First-principles data

the reaction Al(CH3)2* + RuCl4* → Al(CH3)2Cl* + RuCl3* on Ru(0001) by optB88-vdW//rev-vdW-DF2 (remark: the same calculation in rev-vdW-DF2 missed its lab check; only an estimate, as no saddle converged) -> activation barrier from the separately adsorbed reactants 0.47 eV